| compound | space group | case | method | result |
|---|---|---|---|---|
| BiLiO2 | Ibam | - | r²SCAN+rVV10 | net spin moment 0.00 μ_B/atom |
| CdCu2GeTe2S2 | C2 | neutral vacant Cd site | r²SCAN+rVV10 | change in total cell magnetization due to one vacancy 0.00 μ_B |